DFT results

r²SCAN+SOC run on IrB (Cmcm), (100) surface, 10.1 Å film finished: work function Φ = 4.98 eV
r²SCAN-L run on Zr4GaSb (P4/mcc, #124), gallium-site mercury (Hg_Ga), substitution level 1/4 (remark: doubtful: it includes the strain energy of another functional's geometry) finished: substitution energy E_sub = 1.67 eV
HSE06 run on GaAlNAs (P2221, #17) finished: calculated E_gap = 0.00 eV
HSE06 run on ordered Ge0.5625Si0.4375 (Cm, #8), germanium-site aluminum (Al_Ge) (site 8 of 9), substitution level 1/18 finished: calculated largest eigenvalue gap in the neighborhood of the Fermi level = 0.845 eV, calculated energy of the lowest unoccupied state relative to the highest occupied state = 0.000 eV
HSE03 run on Ge5Si4C (Imm2, #44), silicon-site gallium (Ga_Si) (site 1 of 4), substitution level 1/20 finished: near-Fermi-level density of states (DOS, window half-width ≈ 0.4 eV) = 0.086 states/eV per atom
r²SCAN run on ordered Mg0.25Cd0.5Zn0.25O (C2/m, #12), cadmium-site indium (In_Cd), substitution level 1/8 finished: substitution energy E_sub = 0.02 eV
r²SCAN run on YScIrNi (F-43m, #216), neutral antisite iridium on the nickel sublattice (Ir_Ni), 32 atoms per supercell finished: average displacement of first-nearest-neighbor atoms away from the defect site = 0.006 Å, largest displacement magnitude among host-lattice atoms = 0.025 Å
HISS run on HfSn2S6 (P-31m), sheet, 1 layer finished: electron affinity χ = 5.55 eV
AM05 run on LaZnHfAs3 (P21/m, #11) finished: near-Fermi-level density of states (DOS, window half-width ≈ 0.4 eV) = 0.151 states/eV per atom
DD-RSH-CAM run on Ba5Nb4O15 (P-3m1), Zr substituting for Nb (3-fold site), 1 in 4 finished: calculated largest eigenvalue gap in the neighborhood of the Fermi level = 3.091 eV, calculated energy of the lowest unoccupied state relative to the highest occupied state = 0.000 eV, total magnetization of the cell = 1 μB, maximum local spin moment = 0.380 μB [experiment: undoped Ba5Nb4O15 (layered perovskite, P-3m1): band gap 3.85 eV]
r²SCAN+D3(BJ)-ATM run on CaNbSi2O7 (C2, #5), neutral oxygen vacancy (V_O) (site 2 of 4), 33 atoms per supercell finished: near-Fermi-level density of states (DOS, window half-width ≈ 0.4 eV) = 0.371 states/eV per atom
LDA run on ordered GaTe0.375Se0.625 (Pm, #6), tellurium-site chlorine (Cl_Te) (site 1 of 3), substitution level 1/6 finished: calculated energy of the lowest unoccupied state relative to the highest occupied state = 0.000 eV
MACE-MPA-0 (machine-learned potential) run on RbHg2ScTe4 (I222, #23) finished: atomic volume = 42.9 Å3/atom
LDA run on V4MoIr5 (P4/mmm), (110) surface, 3.9 Å film (remark: doubtful) finished: near-Fermi-level density of states (DOS, window half-width ≈ 0.2 eV) = 1.165 states/eV per atom
r²SCAN run on MgIn2Se2Te2 (C2, #5) finished: ΔHf = -0.77 eV atom⁻¹
r²SCAN run on V5Cr4Zn (P4/mmm, #123), (110) surface, 6.2 Å thin film finished: E_surf = 2.98 J/m²